First-principles data

dicalcium manganate (Ca₂MnO₄) [I4/mmm, tetragonal] | r2SCAN+U | electron effective mass for density of states calculations 1.5 m_0 | effective conduction band density of states (300 K) 4.8e+19 cm^-3 | energy distance to the next-lowest conduction band with the same spin orientation 0.99 eV | hole mass 1.7 m_0 | m*_DOS,h 2.9 m_0 | effective valence band density of states (300 K) 1.2e+20 cm^-3
ZrCu₄Au [F4̄3m, cubic] | r2SCAN meta-GGA | elastic constant C11 256 GPa | elastic constant C12 123 GPa | elastic constant C44 79.9 GPa
Ru3PdGa4 [Pmmm] | r2SCAN meta-GGA | number of 4d electrons per ruthenium atom in filled states 7.5 | Ru 4d-band center vs. EF (occupied states) -2.10 eV | number of 4d electrons per palladium atom in filled states 9.3 | Pd 4d-band center vs. EF (occupied states) -3.69 eV | number of 4s electrons per gallium atom in filled states 0.9 | Ga 4s-band center vs. EF (occupied states) -7.58 eV
KLaP₂Se₆ [P2₁/c, monoclinic] | HSE06 hybrid DFT | calculated Eg (direct) 3.01 eV | calculated band gap in the presence of spin-orbit coupling 2.97 eV
BaCuB₂O₅ [C2, monoclinic] | r2SCAN meta-GGA | mean Bader effective charge QB of Ba 1.67 e | mean Bader effective charge QB of Cu 1.20 e | mean Bader effective charge QB of B 2.41 e | mean Bader effective charge QB of O -1.54 e
FrFePO4·6H2O [Imm2] | r2SCAN+U | electron band mass 0.48 m_0
C₁₀H₁₃NO₂S [P1̄, triclinic] | r2SCAN+rVV10 | effective mass of holes at 2° to the b-axis 4.0 m_0 | mh* (25° from a) 18 m_0
MgGe₂VO₆ [P2₁/c, monoclinic] | r2SCAN+U | effective hole mass parallel to b 29 m_0
Y₆GaSi₂ [Immm, orthorhombic] | r2SCAN meta-GGA | E_form -0.61 eV atom⁻¹
CrCo4Al5 [P4/mmm] | r2SCAN meta-GGA | shear modulus 111 GPa | E 267 GPa | Poisson ratio (ν) 0.20 | density 5.82 g/cm^3 | K 147 GPa | elastic anisotropy index Aᵁ 0.86
Rb₂Au₃Tl [Pmma, orthorhombic] | r2SCAN meta-GGA | elastic constant C44 23.2 GPa | elastic constant C55 19.9 GPa | elastic constant C66 12.2 GPa
Li2Cr2TiS6 [C2/m] | r2SCAN meta-GGA | size of the Cr NMR quadrupolar coupling CQ 3.98 MHz | frequency of the uppermost Cr NQR line 2.09 MHz | main component Vzz of the EFG tensor at Ti -1.17 ×10²¹ V/m² | asymmetry parameter η of the Ti EFG tensor 0.19 | size of the Ti NMR quadrupolar coupling CQ 7.01 MHz | frequency of the uppermost Ti NQR line 1.50 MHz